Simulation summary

cubic Ba12 Ga3 O4 (Im-3) / r²SCAN+rVV10 / density: 5.03 g/cm³
tetragonal Ni3 Pt4 Sn1 (I4/mmm) / r2SCAN / density: 15.8 g/cm³